Crystal, Case, Functional, Lowest Wiberg bond order from Ru to the ligand's O, Highest Wiberg bond order from Ru to the ligand's O, Wiberg bond order from Ru to hydroxide, Lowest Wiberg bond order from Ru to water, Highest Wiberg bond order from Ru to water
[Ru(NO3)2(OH)(H2O)3]⁰(aq), "octahedral, doublet, ligand bound by 2 O; ligand, in any protonation state: nitrate", ωB97M-V/SMD//B3LYP-D4 with no outer waters, 0.30, 0.42, 0.77, 0.32, 0.34